DFT results

Ca5VO6 (calcium vanadium oxide) [C2/m, #12], under uniaxial strain of +1% in the [010] direction; MACE-MPA-0 (machine-learned potential) (remark: not the ground state); strain energy 0.752 meV per atom; σ (uniaxial, tension positive) 1.784 GPa
Ga2 Mg1 S1 Se1 Te2 [P1, #1]; BEEF-vdW; volume per atom 29.3 Å3/atom
C2 Cu1 N2 Se2 [P-1, #2]; TASK; maximum local spin moment 0.474 Bohr magnetons
B2 NiMn, under uniaxial strain of +1.5% in the [001] direction; LAK; DOS within ~0.2 eV of E_F 0.414 states/eV per atom; average Fermi velocity 4.713 10⁵ m/s; spin polarization P close to the Fermi level -25.07 %; maximum local spin moment 3.931 Bohr magnetons; strain energy 1.213 meV per atom; σ (uniaxial, tension positive) 1.983 GPa
HfPd2Mg [P63/mmc]; PET-MAD-S 1.6 (machine-learned potential); elastic stiffness constant C44 29.07 GPa; Poisson's ratio (Hill) 0.349; polycrystalline longitudinal sound velocity 4.159 km/s; polycrystalline transverse sound velocity 2.002 km/s; elastic Debye temperature θ_D 258.1 K
PtPdNi2Si2 (platinum palladium nickel silicide) [P4mm, #99]; HSE06; lowest optical phonon frequency at Γ (imaginary shown as negative) 110.5 cm^-1
As1 Bi3 Se6 [R3m, #160]; r2SCAN+D3(BJ); volume per atom 27.4 Å3/atom
intermetallic Ni3Pd [Pm-3m, #221], same cell size and shape as Ni3Fe; r²SCAN (remark: without LO-TO splitting); top zone-centre optical mode 323 cm^-1
TaWS3Te [P3m1]; AM05 (remark: doubtful: it includes the strain energy of another functional's geometry); E_form -0.71 eV/atom
La2 S1 Te2 [R-3m, #166]; r2SCAN+rVV10 (remark: doubtful: it includes the strain energy of another functional's geometry); E_form -1.89 eV/atom
intermetallic LiAgAl2 [P4/mmm, #123]; HSEsol; DOS within ~0.2 eV of E_F 0.270 states/eV per atom; average Fermi velocity 8.053 10⁵ m/s
Zn2GaAl3O8 [R-3m], +2.4% biaxial strain in the (0001) plane, other dimensions held; PBEsol; strain energy 15.61 meV per atom; mean in-plane stress σ_∥ (positive = tensile) 10.23 GPa
K2SnCd2Te4 (potassium tin cadmium telluride) [C2/m, #12]; PET-OMat-S (machine-learned potential); volume per atom 36.3 Å3/atom
intermetallic Rh2PtAl3 [P4/mmm, #123]; PBEsol; DOS within ~0.2 eV of E_F 0.430 states/eV per atom; direction-averaged Drude plasma frequency 5.532 eV; intraband plasma energy for polarisation parallel to the basal plane 6.140 eV; unscreened plasma frequency along c 4.050 eV; (ρλ)_avg over directions 10.95 10⁻¹⁶ Ω m²; basal-plane ρλ 8.420 10⁻¹⁶ Ω m²
CrAu5 [P4/mmm]; PBEsol (remark: not the ground state); magnetic moment per atom 0.59 μB/atom
intermetallic CrNb [Pm-3m, #221], same cell size and shape as TiNb; r2SCAN+SOC; DOS within ~0.2 eV of E_F 1.142 states/eV per atom; maximum local spin moment 1.981 Bohr magnetons; maximum absolute local orbital moment 0.022 Bohr magnetons
intermetallic FeCo4Mn [P6/mmm, #191], under uniaxial strain of +1.2% in the [0001] direction; LDA (remark: doubtful); magnetic moment per atom 0.58 μB/atom
Hg3Ga3SbAs2Te3 [Cm]; r2SCAN+SOC; theoretical bandgap energy 0.00 eV
MoSi2-type Ti2Zn [I4/mmm, #139]; LDA+SOC; lowest optical phonon frequency at Γ (imaginary shown as negative) 193.6 cm^-1
ScGa2AlN4 [P3m1], -1.5% biaxial strain in the (0001) plane; LDA; volume per atom 11.3 Å3/atom
Cd2Mg3ZnO6 (cadmium magnesium zinc oxide) [P1, #1]; HSE06; compression modulus 121 GPa
ZnHfN2 (zinc hafnium nitride) [R-3m, #166]; LDA; lowest optical phonon frequency at Γ (imaginary shown as negative) 82.84 cm^-1
intermetallic Pd5Pb [R32, #155]; MACE-MPA-0 (machine-learned potential); lowest optical phonon frequency at Γ (imaginary shown as negative) 60.89 cm^-1
Ge1 Sn3 Ta4 [P-43m, #215]; rev-vdW-DF2 (remark: doubtful); DOS within ~0.2 eV of E_F 1.013 states/eV per atom